DFT results

Q: What does r2SCAN give for Sr2Nb2O7 [Cmc21]?
A: The average electron effective mass is 1.07 m₀.

Task: estimate the HSE06 result for tetragonal Al2 Co1 Mn1 Pt2 Ti2 [P-4m2, no. 115].
Answer: net magnetic moment μ 0.2 μB/atom

Q: What does HSE06@PBE give for monoclinic Mo1 Se1 Te1 [Cm, no. 8] ((100) plane strained biaxially by -0.5%)?
A: The calculated direct gap E$_{g}$,dir is 1.288 eV.

Q: What does PET-OMat-S (machine-learned potential) give for a sheet of TaSSe (+3% uniaxial strain along a shortest lattice vector, other dimensions held)?
A: The energy difference ΔE with respect to the unstrained lattice is 7.703 meV atom⁻¹ and the in-plane uniaxial stress (+ tensile, − compressive) is 2.430 N/m.

Task: estimate the MACE-MPA-0 (machine-learned potential) result for monoclinic Ge2 Hf1 Ni2 Si2 Zr3 [Cm, no. 8] ((010) plane strained biaxially by -4.5%).
Answer: energy difference ΔE with respect to the unstrained lattice 58.17 meV atom⁻¹ and mean in-plane stress σ$_{∥}$ (positive = tensile) -13.11 GPa

Task: estimate the EAM (force field) result for Co8Ni [I4/mmm].
Answer: arithmetic mean of the Voigt and Reuss shear moduli 63.37 GPa, modulus of elasticity (Hill average) 169.9 GPa, c$_{11}$ 291.1 GPa, c$_{12}$ 84.91 GPa, c$_{13}$ 156.5 GPa and c$_{33}$ 217.3 GPa

Q: What does LDA give for orthorhombic Mo1 S8 Ti2 V1 [Pmm2, no. 25] (remark: doubtful)?
A: The k at 589 nm is 1.173.

Task: estimate the PET-OMat-S (machine-learned potential) result for orthorhombic Ni2 O3 Sr1 [Cmmm, no. 65] (remark: without LO-TO splitting).
Answer: highest optical phonon frequency at Γ 597 cm⁻¹

Q: What does r2SCAN give for Tl2Se [P-3m1]?
A: The density of states N(E) averaged over approximately E$_{F}$ ± 0.2 eV is 0.036 states/eV per atom, the arithmetic mean of the Voigt and Reuss shear moduli is 8.47 GPa, the modulus of elasticity (Hill average) is 21.86 GPa, the c$_{11}$ is 37.91 GPa, the c$_{12}$ is 13.07 GPa and the c$_{13}$ is 14.66 GPa.

Task: estimate the MACE-MPA-0 (machine-learned potential) result for Ta7Pd6 [R-3m].
Answer: arithmetic mean of the Voigt and Reuss shear moduli 77.61 GPa, modulus of elasticity (Hill average) 209.4 GPa, c$_{11}$ 375.6 GPa, c$_{12}$ 186.3 GPa, c$_{13}$ 153.5 GPa and c$_{33}$ 346.0 GPa

Task: estimate the PBEsol result for YPd2Ge2 [I4/mmm].
Answer: formation enthalpy -0.9 eV atom⁻¹

Q: What does HSE06 give for tetragonal Ba1 Li2 O4 Si1 [I-42m, no. 121] ((100) plane strained biaxially by +1%)?
A: The lowest photon energy hν with α ≥ 10 μm⁻¹ is 7.565 eV, the reflectance at 589 nm is 6.768 %, the refractive index at 589 nm is 1.703, the k at 589 nm is 0.000, the refractive index at 193 nm is 1.952 and the k at 193 nm is 0.003.

Q: What does PBEsol give for tetragonal Co8 Cr1 [I4/mmm, no. 139] (uniaxially strained by +1.6% along [100]) (remark: doubtful)?
A: The length of lattice vector c is 3.437 Å, the theoretical density is 9.177 g/cm³, the average nearest-neighbor distance is 2.452 Å, the smallest first-neighbour distance of cobalt is 2.450 Å, the distance from Co to its farthest first-shell neighbor is 2.494 Å and the average strain perpendicular to the loading direction is -0.402 %.

Q: What does MACE-MPA-0 (machine-learned potential) give for monoclinic Au1 Ba4 Rh1 [C2/m, no. 12] (remark: without LO-TO splitting)?
A: The highest optical phonon frequency at Γ is 94 cm⁻¹.

Task: estimate the r2SCANh result for wurtz-kesterite Ag$_{2}$ZnSiS$_{4}$ (at a pressure of 6 GPa).
Answer: calculated bandgap 3.2 eV
In the lab, Ag2ZnSiS4 (Pc) at ambient pressure shows an optical gap of 3.28 eV.

Q: What does PET-OMat-S (machine-learned potential) give for monoclinic As3 Hf8 P1 Pd4 [Cm, no. 8]?
A: The arithmetic mean of the Voigt and Reuss shear moduli is 48.16 GPa, the modulus of elasticity (Hill average) is 129.5 GPa, the polycrystalline Poisson's ratio ν (Hill average) is 0.344, the polycrystalline longitudinal sound velocity is 4.145 km s⁻¹, the speed of sound (shear waves, polycrystal) is 2.019 km s⁻¹ and the Debye characteristic temperature from elastic data is 255.2 K.